First-principles data

orthorhombic YHfSe2F3 (Imm2, #44) by r2SCAN meta-GGA => net magnetization 0.00 μB per atom
antiperovskite Ca3SbN by diffusion Monte Carlo on cohesion (with LDA's fixed nodes, against r²SCAN+rVV10) => diffusion Monte Carlo correction to the cohesive energy -0.39 eV atom⁻¹
hexagonal RbMo3As3 (P63/m, #176) by r2SCAN meta-GGA (remark: the magnetic order is undecided) => maximum local magnetic moment 0.09 Bohr magnetons, saturation magnetization 0.03 T, absolute spin polarisation at the Fermi level 4 %, lowest energy among non-FM spin configurations, referenced to FM 1 meV per magnetic atom
alpha-Fe2O3 (R-3c, #167) by r2SCAN meta-GGA => mass density 5.32 g/cm³, decomposition energy (negative if stable) -80 meV per atom, atomization energy per atom 5.26 eV atom⁻¹; vs experimental value: density = 5.3 g/cm³ (haematite (α)), cohesive energy = 5.04 eV per atom (heats of formation)
Ni6SiAs2 (P-62m) by DFT (PBE) => formation energy from the elements -0.35 eV atom⁻¹
rhombohedral LuInN2 (R-3m, #166) by G0W0@r²SCAN => calculated direct–fundamental quasiparticle gap difference (G₀W₀, electron–hole interaction neglected) 0.30 eV
rhombohedral TlPrTe2 (R-3m, #166) by r2SCAN meta-GGA (remark: 4f levels left out) => calculated minimum direct band gap 1.62 eV
orthorhombic Cs2CoBr4 (Pnma, #62) by r2SCAN meta-GGA => mean atomic volume 38.4 Å^3/atom
orthorhombic LiCoVO4 (Imma, #74) by r²SCAN+U+rVV10 => formation energy from the elements -2.12 eV atom⁻¹
tetragonal NaAgFe2Se4 (I-4, #82) by r²SCAN+rVV10 => mass density 4.70 g/cm³, decomposition energy (negative if stable) 27 meV per atom, atomization energy per atom 3.62 eV atom⁻¹
orthorhombic RbTlBr2 (Amm2, #38) by r²SCAN+rVV10 => formation energy from the elements -1.46 eV atom⁻¹
orthorhombic KInBr2 (Pnma, #62) by r2SCAN meta-GGA => high-frequency dielectric constant ε∞ (r2SCAN) 4.18
triclinic Li2ZnIn2S5 (P-1, #2) by HSE06 hybrid DFT => calculated minimum direct band gap 1.79 eV
monoclinic Cs2Pb3S4 (C2/c, #15) by r²SCAN+rVV10 => net magnetization 0.00 μB per atom
hexagonal GdAgGe (P-62m, #189) by r²SCAN+rVV10 => formation energy from the elements -0.69 eV atom⁻¹
monoclinic Bi2HgF8 (C2/m, #12) by r2SCAN meta-GGA => net magnetization 0.00 μB per atom